Computed values

We ran GGA-PBEsol on PdCoFe$_2$ [#65] (+2% isotropic strain within the (010) plane) and found that its magnetization M is 1.88 Bohr magnetons per atom.